Calculations on the gas-phase adduct of WBr₅ with HCOOH preceding protonolysis to W(HCOO)Br₄ and HBr (doublet) with ωB97X-D3(BJ) yield a W-Br distance (bond that the reaction breaks) of 2.54 Å, a W-Br Mayer bond order (bond that the reaction breaks) of 0.84, a H-O distance (bond that the reaction breaks) of 1.00 Å, a H-O Mayer bond order (bond that the reaction breaks) of 0.85, a W-O distance (bond that the reaction forms) of 2.23 Å and a W-O Mayer bond order (bond that the reaction forms) of 0.37.